Simulation summary

According to PBEsol ΔSCF on r²SCAN geometries, the N_O-Ga_Mg associate in rock-salt magnesia (charge 0, atom: Ga with 1 N at 1.92 Å and 5 O at 2.10 to 2.11 Å, part of the defect) (remark: such values missed their lab check, which had only other elements) has a Ga 2p XPS chemical shift vs. Ga on the Mg site (q = +1) of -0.86 eV.
At the r²SCAN ΔSCF level, a Ga atom (with a share of the trapped electrons; neighbours O at 1.87, 1.89 and 1.97 Å; nearest metal Ga at 2.43 Å; 3.09 Å from the defect) at interstitial H (charge -1; as a hydroxyl; nearest metals Ga at 2.5 Å, Ga at 2.5 Å, Ga at 2.6 Å, Ga at 3.0 Å and Ga at 3.1 Å) in amorphous Ga-Zn oxide (Ga:Zn = 2:1) (remark: not checked against measurements; a learned potential made the glass; metals trap two of the electrons; includes a lasting rearrangement of the glass; without the cell's charged background, about 0.2 eV higher per unit of positive charge) shows a Ga 2p core-level binding energy shift relative to the Ga average in the defect-free film of -0.35 eV.
According to HSE06 ΔSCF on r²SCAN geometries, the nearest metal to an H on metal at an O vacancy holding one H (charge +1) in a-Ga-Zn-O (cation ratio Ga:Zn = 1:5) (remark: not checked against measurements; a learned potential made the glass; without the cell's charged background, about 0.2 eV higher per unit of positive charge; some sites include a lasting rearrangement of the glass) has a mean shift in Ga 2p core-electron binding energy (ΔCEBE) across 10 sites where the atom is gallium, measured from that element's average in the defect-free film of 0.31 eV, a Ga 2p XPS binding-energy shift from the element's average in the defect-free film (lowest of 10 sites occupied by Ga) of -0.54 eV, a Ga 2p chemical shift with respect to the average Ga 2p binding energy in the defect-free film, highest of 10 sites where that atom is gallium of 0.70 eV, a mean shift in Zn 2p core-electron binding energy (ΔCEBE) across 12 sites where the atom is zinc, measured from that element's average in the defect-free film of 0.34 eV, a Zn 2p XPS binding-energy shift from the element's average in the defect-free film (lowest of 12 sites occupied by Zn) of -0.10 eV and a Zn 2p chemical shift with respect to the average Zn 2p binding energy in the defect-free film, highest of 12 sites where that atom is zinc of 0.81 eV.
At the r²SCAN ΔSCF level, a Ga atom (with a share of the trapped electrons; neighbours O at 1.84, 1.97 and 2.02 Å; nearest metal Zn at 2.33 Å; 2.67 Å from the defect) at interstitial H (charge -1; as a hydroxyl; nearest metals Zn at 2.4 Å, Zn at 2.4 Å, Zn at 2.5 Å, Zn at 2.6 Å and Ga at 2.7 Å) in a-Ga-Zn-O (cation ratio Ga:Zn = 1:1) (remark: not checked against measurements; a learned potential made the glass; metals trap two of the electrons; includes a lasting rearrangement of the glass; without the cell's charged background, about 0.2 eV higher per unit of positive charge) shows a Ga 2p core-level binding energy shift relative to the Ga average in the defect-free film of -0.82 eV.
At the r²SCAN ΔSCF level, a Ga atom (with a share of the trapped electrons; neighbours O at 1.88, 1.88 and 1.90 Å; nearest metal Zn at 2.49 Å; 1.61 Å from the defect) at an O vacancy with one H 3.6 Å away (charge -1; as H on metal; the missing O was bonded to 1 Ga and 3 Zn; the metals nearest to the vacant site are Zn at 1.2 Å, Ga at 1.6 Å, Zn at 2.4 Å, Ga at 3.0 Å and Ga at 3.5 Å) in amorphous 1:3:2 indium-gallium-zinc oxide (remark: not checked against measurements; a learned potential made the glass; metals trap two of the electrons, and in HSE06 such forms are almost never as stable as charge +1; without the cell's charged background, about 0.2 eV higher per unit of positive charge) shows a Ga 2p core-level binding energy shift relative to the Ga average in the defect-free film of -0.66 eV.
According to LAK ΔSCF on r²SCAN geometries, a Ga atom (neighbours O at 1.78, 1.80, 1.87 and 1.90 Å; nearest metal Ga at 2.99 Å; 2.41 Å from the defect) at interstitial H (charge +1; as a hydroxyl; nearest metals Ga at 2.4 Å, Ga at 2.4 Å, Ga at 2.8 Å, Ga at 3.0 Å and Ga at 3.3 Å) in amorphous form of Ga₂O₃ (remark: not checked against measurements; a learned potential made the glass; without the cell's charged background, about 0.2 eV higher per unit of positive charge) has a Ga 2p core-level binding energy shift relative to the Ga average in the defect-free film of 0.36 eV.
At the LAK ΔSCF on r²SCAN geometries level, a Ga atom (neighbours O at 1.82, 1.89, 2.00 and 2.20 Å; H at 1.64 Å; nearest metal In at 3.00 Å; 1.64 Å from the defect) at an O vacancy with one H 2.0 Å away (charge -1; as H on metal; the missing O was bonded to 3 In; the metals nearest to the vacant site are In at 1.7 Å, In at 1.7 Å, In at 2.2 Å, Ga at 3.6 Å and Ga at 3.6 Å) in amorphous 3:1:2 indium-gallium-zinc oxide (remark: not checked against measurements; a learned potential made the glass; metals trap two of the electrons, and in HSE06 such forms are almost never as stable as charge +1; without the cell's charged background, about 0.2 eV higher per unit of positive charge) shows a Ga 2p core-level binding energy shift relative to the Ga average in the defect-free film of -0.27 eV.
According to HSE06 ΔSCF on r²SCAN geometries, a Ga atom (with a share of the trapped electrons; neighbours O at 1.87, 1.89 and 1.90 Å; nearest metal Ga at 2.59 Å; 1.54 Å from the defect) at an O vacancy (charge 0; the missing O was bonded to 2 Ga and 1 Zn; nearest metals Ga at 1.5 Å, Ga at 1.6 Å, Zn at 2.2 Å, Zn at 3.6 Å and Zn at 3.6 Å) in amorphous 1:4:1 indium-gallium-zinc oxide (remark: not checked against measurements; a learned potential made the glass) has a Ga 2p core-level binding energy shift relative to the Ga average in the defect-free film of -0.33 eV.
According to r²SCAN ΔSCF, the Hf_Al-Ga_Al associate in α-aluminium oxide (charge +1, atom: Ga with 6 O at 1.88 to 2.11 Å, part of the defect) (remark: such values missed their lab check, which had only other elements) has a Ga 2p XPS chemical shift vs. Ga on the Al site (q = 0) of 0.59 eV, an initial-state term of ΔEB(Ga 2p) (reference: Ga on the Al site, defect charge 0) of 0.64 eV and a core-hole screening contribution to the Ga 2p binding-energy shift with respect to substitutional Ga_Al with charge 0 of -0.05 eV.
At the LAK ΔSCF on r²SCAN geometries level, a Ga atom (with a share of the trapped electrons; neighbours O at 1.90, 1.92 and 1.96 Å; nearest metal Zn at 2.43 Å; 3.41 Å from the defect) at interstitial H (charge -1; as a hydroxyl; nearest metals Ga at 2.5 Å, Zn at 2.5 Å, In at 3.0 Å, In at 3.0 Å and Ga at 3.0 Å) in amorphous 1:3:6 indium-gallium-zinc oxide (remark: not checked against measurements; a learned potential made the glass; it may ionize in a larger cell; metals trap two of the electrons, and in HSE06 such forms are almost never as stable as charge +1; without the cell's charged background, about 0.2 eV higher per unit of positive charge) shows a Ga 2p core-level binding energy shift relative to the Ga average in the defect-free film of -0.89 eV.
At the r²SCAN ΔSCF level, a metal with a share of the trapped electrons at an O vacancy holding one H (charge -1; with two electrons trapped on metals) in a-InGaZnO₄ (low density, 5.53 g/cc) (remark: not checked against measurements; a learned potential made the glass; without the cell's charged background, about 0.2 eV higher per unit of positive charge; some sites may ionize in a larger cell; some sites include a lasting rearrangement of the glass; most sites are probably less stable than at charge +1) shows a mean shift in Ga 2p core-electron binding energy (ΔCEBE) across 5 sites where the atom is gallium, measured from that element's average in the defect-free film of -0.80 eV, a Ga 2p XPS binding-energy shift from the element's average in the defect-free film (lowest of 5 sites occupied by Ga) of -1.20 eV and a Ga 2p chemical shift with respect to the average Ga 2p binding energy in the defect-free film, highest of 5 sites where that atom is gallium of -0.37 eV.
According to r²SCAN ΔSCF, a Ga atom (neighbours O at 1.82, 1.83, 1.84 and 1.98 Å; nearest metal Ga at 2.78 Å; 1.79 Å from the defect) at an O vacancy (charge +2; the missing O was bonded to 1 In and 2 Ga; nearest metals Ga at 1.8 Å, In at 2.4 Å, Ga at 2.7 Å, Ga at 3.2 Å and In at 3.6 Å) in amorphous 1:1:2 indium-gallium-zinc oxide (remark: not checked against measurements; a learned potential made the glass; without the cell's charged background, about 0.2 eV higher per unit of positive charge) has a Ga 2p core-level binding energy shift relative to the Ga average in the defect-free film of 0.62 eV.
According to HSE06 ΔSCF, a Ga atom (bonded to 3 N at 1.97 to 2.08 Å and 1 Ga at 2.67 Å; 1.8 Å from the defect's centre; 0.9 Å into the GaN from the interface at the Ga face (0001) of GaN) at an N vacancy (charge -1; 1.6 Å into the GaN from the interface at the Ga face (0001) of GaN) in a stack of epitaxial Al₀.₂₅Ga₀.₇₅N constrained to the in-plane lattice of its GaN(0001) substrate (remark: atoms' shifts narrowly missed their lab check; one small model of the interface; the alloy is an ordered stand-in) has a Ga 2p CLS vs. the same atom with the defect absent of -0.86 eV.
According to HSE06 ΔSCF on r²SCAN geometries, a Ga atom (neighbours O at 1.80, 1.80, 1.84 and 1.88 Å; nearest metal Ga at 2.92 Å; 2.58 Å from the defect) at interstitial H (charge +1; as a hydroxyl; nearest metals In at 2.5 Å, Ga at 2.6 Å, Zn at 2.6 Å, In at 2.6 Å and In at 2.7 Å) in amorphous In-Ga-Zn oxide (In:Ga:Zn = 3:1:1) (remark: not checked against measurements; a learned potential made the glass; without the cell's charged background, about 0.2 eV higher per unit of positive charge) has a Ga 2p core-level binding energy shift relative to the Ga average in the defect-free film of -0.01 eV.
At the LAK ΔSCF on r²SCAN geometries level, a Ga atom (with a share of the trapped electrons; neighbours O at 1.90, 1.97, 1.97 and 2.00 Å; nearest metal Ga at 2.91 Å; 1.83 Å from the defect) at an O vacancy (charge 0; the missing O was bonded to 1 In and 2 Ga; nearest metals In at 1.6 Å, Ga at 1.8 Å, Ga at 2.1 Å, In at 2.9 Å and In at 3.6 Å) in amorphous 2:3:1 indium-gallium-zinc oxide (remark: not checked against measurements; a learned potential made the glass) shows a Ga 2p core-level binding energy shift relative to the Ga average in the defect-free film of -0.39 eV.
At the r²SCAN ΔSCF level, the nearest metal to an H on metal at an O vacancy holding two H (charge +2) in a-In-Ga-O (cation ratio In:Ga = 1:2) (remark: not checked against measurements; a learned potential made the glass; without the cell's charged background, about 0.2 eV higher per unit of positive charge; some sites aren't minima in HSE06; some sites include a lasting rearrangement of the glass) shows a mean shift in Ga 2p core-electron binding energy (ΔCEBE) across 8 sites where the atom is gallium, measured from that element's average in the defect-free film of 0.20 eV, a Ga 2p XPS binding-energy shift from the element's average in the defect-free film (lowest of 8 sites occupied by Ga) of -0.04 eV, a Ga 2p chemical shift with respect to the average Ga 2p binding energy in the defect-free film, highest of 8 sites where that atom is gallium of 0.53 eV, a site-averaged gallium 2p core-electron binding energy shift (ΔCEBE) for the 4 sites bonded to 3 oxygen and 1 hydrogen atoms, relative to the gallium mean in the defect-free film of 0.20 eV and a site-averaged gallium 2p core-electron binding energy shift (ΔCEBE) for the 4 sites bonded to 4 oxygen and 1 hydrogen atoms, relative to the gallium mean in the defect-free film of 0.21 eV.
According to LAK ΔSCF on r²SCAN geometries, a Ga atom (neighbours O at 1.82, 1.83, 1.83 and 1.84 Å; nearest metal Ga at 2.83 Å; 2.02 Å from the defect) at an O vacancy (charge +2; the missing O was bonded to 3 Ga; nearest metals Ga at 2.0 Å, Ga at 2.0 Å, Ga at 2.3 Å, Ga at 2.8 Å and Ga at 3.0 Å) in a-In-Ga-O (cation ratio In:Ga = 1:5) (remark: not checked against measurements; a learned potential made the glass; without the cell's charged background, about 0.2 eV higher per unit of positive charge) has a Ga 2p core-level binding energy shift relative to the Ga average in the defect-free film of 0.34 eV.
At the HSE06 ΔSCF on r²SCAN geometries level, a Ga atom (with a share of the trapped electrons; neighbours O at 1.91, 1.92 and 1.94 Å; nearest metal In at 2.69 Å; 1.72 Å from the defect) at an O vacancy holding one H (charge -1; as H on metal; the missing O was bonded to 3 In and 1 Ga; nearest metals In at 1.6 Å, Ga at 1.7 Å, In at 2.4 Å, In at 2.4 Å and Ga at 3.6 Å) in a-In-Ga-O (cation ratio In:Ga = 1:1) (remark: not checked against measurements; a learned potential made the glass; metals trap two of the electrons, and in HSE06 such forms are almost never as stable as charge +1; without the cell's charged background, about 0.2 eV higher per unit of positive charge) shows a Ga 2p core-level binding energy shift relative to the Ga average in the defect-free film of 0.20 eV.
At the HSE06 ΔSCF on r²SCAN geometries level, a metal with a share of the trapped electrons at interstitial H (charge -1; with two electrons trapped on metals) in amorphous 3:2:1 indium-gallium-zinc oxide (remark: not checked against measurements; a learned potential made the glass; without the cell's charged background, about 0.2 eV higher per unit of positive charge; most sites may ionize in a larger cell; some sites aren't minima in HSE06; some sites include a lasting rearrangement of the glass; most sites are probably less stable than at charge +1) shows a mean shift in Ga 2p core-electron binding energy (ΔCEBE) across 5 sites where the atom is gallium, measured from that element's average in the defect-free film of -0.87 eV, a Ga 2p XPS binding-energy shift from the element's average in the defect-free film (lowest of 5 sites occupied by Ga) of -1.56 eV and a Ga 2p chemical shift with respect to the average Ga 2p binding energy in the defect-free film, highest of 5 sites where that atom is gallium of -0.44 eV.
According to HSE06 ΔSCF, a Ga atom (bonded to 4 O at 1.81 to 2.00 Å; 2.6 Å from the defect's centre; 4.6 Å into the amorphous InGaZnO4 from the interface) at a Ga vacancy with added 2 H (charge +1; 2.1 Å into the amorphous InGaZnO4 from the interface) in a stack of a-SiO₂/a-InGaZnO₄ stack (remark: atoms' shifts narrowly missed their lab check; one small model of the interface; includes a wider rearrangement of the stack; an unsure alignment; atoms move off their sites) has a Ga 2p CLS vs. mean BE inside defect-free a-InGaZnO₄ of 1.01 eV.
At the HSE06 ΔSCF on r²SCAN geometries level, a Ga atom (with a share of the trapped electrons; neighbours O at 1.85, 1.91 and 1.97 Å; nearest metal Ga at 2.40 Å; 1.56 Å from the defect) at an O vacancy with one H 2.2 Å away (charge -1; as H on metal; the missing O was bonded to 2 Ga and 1 Zn; the metals nearest to the vacant site are Ga at 1.4 Å, Ga at 1.6 Å, Zn at 2.4 Å, Ga at 2.7 Å and Zn at 3.1 Å) in a-Ga-Zn-O (cation ratio Ga:Zn = 5:1) (remark: not checked against measurements; a learned potential made the glass; metals trap two of the electrons; without the cell's charged background, about 0.2 eV higher per unit of positive charge) shows a Ga 2p core-level binding energy shift relative to the Ga average in the defect-free film of -0.56 eV.
According to r²SCAN ΔSCF, Sc on Ga's site in zinc-blende GaSb [F-43m] (charge 0, atom: Ga with 4 Sb at 2.64 to 2.66 Å, 4.4 Å from the defect) (remark: such values missed their lab check, which had only other elements; one k-point can split like atoms by about 0.3 eV) has a Ga 2p binding energy shift with respect to the pristine bulk of 0.00 eV, a Ga 2p initial-state CLS vs. defect-free bulk of 0.00 eV and a final-state contribution to the Ga 2p core-level shift relative to the perfect crystal of 0.00 eV.
According to HSE06 ΔSCF on r²SCAN geometries, a Ga atom (with a share of the trapped electrons; neighbours O at 1.88, 1.93 and 1.96 Å; nearest metal Zn at 2.65 Å; 1.74 Å from the defect) at an O vacancy holding one H (charge -1; as H on metal; the missing O was bonded to 1 In, 1 Ga and 1 Zn; nearest metals Zn at 1.7 Å, Ga at 1.7 Å, In at 2.3 Å, In at 2.8 Å and Zn at 3.2 Å) in amorphous 2:1:3 indium-gallium-zinc oxide (remark: not checked against measurements; a learned potential made the glass; it may ionize in a larger cell; metals trap two of the electrons, and in HSE06 such forms are almost never as stable as charge +1; without the cell's charged background, about 0.2 eV higher per unit of positive charge) has a Ga 2p core-level binding energy shift relative to the Ga average in the defect-free film of -0.96 eV.
According to LAK ΔSCF on r²SCAN geometries, a Ga atom (with a share of the trapped electrons; neighbours O at 1.94, 1.94 and 2.02 Å; nearest metal Zn at 2.43 Å; 1.6 Å from the defect) at an O vacancy holding one H (charge -1; as H on metal; the missing O was bonded to 1 Ga and 2 Zn; nearest metals Zn at 1.5 Å, Ga at 1.6 Å, Zn at 1.9 Å, Ga at 3.2 Å and Zn at 3.2 Å) in amorphous Ga-Zn oxide (Ga:Zn = 1:2) (remark: not checked against measurements; a learned potential made the glass; metals trap two of the electrons, and in HSE06 such forms are almost never as stable as charge +1; without the cell's charged background, about 0.2 eV higher per unit of positive charge) has a Ga 2p core-level binding energy shift relative to the Ga average in the defect-free film of -0.58 eV.